GaPSe2S2 (space group P21/c) by an optimally tuned hybrid with spin-orbit coupling -> calculated bandgap 3.52 eV
ZrNF (space group P21/c) by r²SCAN -> lattice thermal conductivity along the a axis at 300 K from the Boltzmann transport equation with r2SCAN 4.56 W m⁻¹ K⁻¹, κL along b at 300 K (r2SCAN, phonon BTE) 7.44 W m⁻¹ K⁻¹, lattice thermal conductivity along [001] at 300 K obtained by solving the BTE with r2SCAN force constants 9.07 W m⁻¹ K⁻¹, Λ50 at 300 K (phonon BTE, r2SCAN) 9.1 nm, direction-averaged phonon thermal conductivity of the isotopically pure crystal at 300 K from the Boltzmann transport equation with r2SCAN 7.10 W m⁻¹ K⁻¹, four-phonon scattering rate of heat-carrying phonons normalized to their total rate at 300 K (Boltzmann equation, r2SCAN functional) 7.3 %
Ni7PtSi8 (space group P-1), (100) surface plane, no spin by r²SCAN -> γ_surf 1.83 J/m2
Fe2Zn (space group P-3m1) by r²SCAN -> shear modulus of elasticity 63 GPa, Young's modulus (Y) 165 GPa